DFT results

When α-Ga2O3 (R-3c) with Ti on 3.12% of the Ga sites (1.3×10²¹ cm⁻³) (periodic array of neutral dopants, at the undoped r2SCAN lattice, site symmetry 1, no spin-orbit coupling) is calculated with TASK on r2SCAN geometries (remark: not checked against measurements; another form is close in energy, and other methods may prefer it), the theoretical mean energy of the majority-spin Ti d level in the gap above the valence band edge is 4.34 eV, the theoretical lower band edge of the majority-channel Ti d gap level with respect to the VBM is 4.33 eV, the theoretical top of the majority-spin Ti d impurity band in the band gap, measured from the valence band maximum is 4.34 eV, the majority-spin in-gap Ti d level occupation is 100 % and the PDOS weight on Ti of the majority-spin Ti-d in-gap state is 88 %.